DFT results

[DFT-r2SCAN] Ga on Si's site near the interface of Si3N4 on the polar faces of Al0.25Ga0.75N, 1.9 Å into the amorphous Si3N4 from interface 1, the metal face, (0001), of Al0.25Ga0.75N against Si3N4, at a site bonded to 4 N (remark: one site in one model; a metastable level in HSE06; the glass itself may hold the carrier; the defect moves or rebonds away from this site; the same calculation in HSE06 missed its lab check): ε(0/-1) − E_VBM, Al0.25Ga0.75N = 0.74 eV
[DFT-HSE06] cubic Y2O3 (Ia-3), Co on Y's site, charge -2, spin 1, on the Y site with 6 O at a mean 2.28 Å, about C1 symmetry, nucleus: Co with 3 O at 2.01 to 2.09 Å, part of the defect and with the most spin (remark: transition-metal guests' couplings missed their lab check; the orbital term is left out, and may be large): smallest-magnitude principal value of the ⁵⁹Co hyperfine tensor = -282 MHz, intermediate-magnitude principal value of the ⁵⁹Co hyperfine tensor = -301 MHz, cobalt-59 hyperfine interaction tensor eigenvalue of greatest magnitude = -469 MHz, core-polarisation part of A_iso(⁵⁹Co) = -282 MHz